BiSeO₃Cl [P2₁2₁2₁], at 300 K / DFT-r2SCAN / phonon frequency at which cumulative κ_lat reaches 50% of the total: 28 cm^-1 / phonon frequency at which cumulative κ_lat reaches 90% of the total: 109 cm^-1